Calculated properties

- Co4GaY4 [C2/m, No. 12]: HSE06 theoretical band gap 0.0 eV
- In3NP2 [Cmc21], (110) surface, 7.7 Å film: HSE06 theoretical band gap 1.8 eV